Calculated properties

Cs2GeCl6 (space group Fm-3m), (111) surface, 17.1 Å film by HSE06@PBE -> theoretical minimum direct energy gap 3.488 eV
WTi<sub>4</sub>C<sub>5</sub> (space group R-3m) by LAK -> density of states within about 0.4 eV of the Fermi energy 0.217 states/eV per atom
Cr3Si-type Nb<sub>3</sub>Rh, V<sub>Nb</sub><sup>0</sup>, 32-atom cell, Rh-rich by PET-OMat-S (machine-learned potential) -> E<sub>f</sub> 2.50 eV
Ga7Te10 (space group R32), neutral Te vacancy (site 3 of 5), 34-atom cell, Te-rich by GGA-PBE -> E<sub>f</sub> 1.49 eV
rutile VO<sub>2</sub>(001) surface, 7.0 Å film by GGA-PBEsol -> surface energy γ 1.45 J/m2
TiSnGeSiO<sub>8</sub> (space group P1) by r2SCAN meta-GGA -> maximum phonon frequency at Γ (simulation cell) 1081 1/cm
ZrSe<sub>3</sub> (space group P2<sub>1</sub>/m), freestanding sheet, 2 layers by DFT-LDA -> E<sub>vac</sub> − E<sub>VBM</sub> 5.49 eV
WMoAl10 (space group P312), Sn substituting for Al (site 5 of 5), 1 in 30 by GGA-PBEsol -> energy of substitution 1.08 eV
GaAl<sub>4</sub>P<sub>3</sub>Sb<sub>2</sub> (space group R3m) by SevenNet-0+D3(BJ) (machine-learned potential) -> compression modulus 66 GPa
Cu (space group Fm-3m), N<sub>i</sub><sup>0</sup>, 27-atom cell by GGA-PBEsol -> largest host-atom relaxation distance 0.110 Å
Ti3CoPd2Ge3 (space group Amm2) by GGA-PBEsol -> Co–neighbour distance averaged over the 4 closest atoms 2.345 Å
InGa<sub>2</sub>Sb<sub>3</sub> (space group I-4m2) by GGA-PBEsol -> compression modulus 48 GPa
Ta<sub>3</sub>Ti(110) surface (space group Fm-3m), 4.7 Å film by r2SCAN meta-GGA -> work function φ 4.46 eV
NiAl<sub>2</sub>O<sub>4</sub> (space group Fddd) by GGA-PBE (remark: doubtful) -> density of states within about 0.4 eV of the Fermi energy 0.416 states/eV per atom, spin polarization P close to the Fermi level -99.98 %
SnGeS<sub>2</sub>Se<sub>2</sub> (space group Pm), freestanding sheet, 3 layers by PBE0@PBE -> theoretical band gap E<sub>g</sub> 1.35 eV
cubic CdTe(110) surface, 16.1 Å film by GGA-PBEsol -> surface energy γ 0.27 J/m2
MgInAl<sub>2</sub>Si<sub>2</sub> (space group Pmn2<sub>1</sub>) by PBE+D2 (remark: doubtful: it includes the strain energy of another functional's geometry) -> E<sub>f</sub> 0.08 eV per atom
Sc<sub>2</sub>InAlN<sub>4</sub> (space group R-3m) by PET-OMat-S (machine-learned potential) -> compression modulus 195 GPa
ordered ZnS<sub>0.5</sub>Se<sub>0.5</sub>(11-20) surface (space group P3m1), 5.9 Å film by HSE06 hybrid DFT -> electron affinity χ 3.19 eV
TiNbGeSi<sub>3</sub>(100) surface (space group C2), 8.4 Å film by r2SCAN meta-GGA -> work function φ 4.32 eV
beta-PtI<sub>2</sub>(001) surface, 10.0 Å film by HSE06@PBE -> theoretical band gap E<sub>g</sub> 1.12 eV
ZrTiPd<sub>2</sub>Si<sub>4</sub> (space group Pm), Bi<sub>Si</sub> (site 1 of 4), 1 in 16 by r2SCAN meta-GGA -> unit-cell edge length a 4.996 Å, b-axis lattice constant 3.574 Å, unit cell dimension c 7.290 Å, ⟨d⟩ from the doped site to its 8 NNs 2.816 Å, ΔV<sub>atom</sub>/V<sub>atom</sub> 3.320 %
Pt2Ni2GeSi3 (space group P4mm), Sb substituting for Si (next to 4 Ge, 5 Ni and 1 Pt), under -2% of biaxial strain in the (001) plane, 1 in 12 by AM05 -> density of states within about 0.4 eV of the Fermi energy 0.350 states/eV per atom
PdS2 (space group Pbca), (100) surface, 8.3 Å film by DFT-LDA -> surface energy γ 0.91 J/m2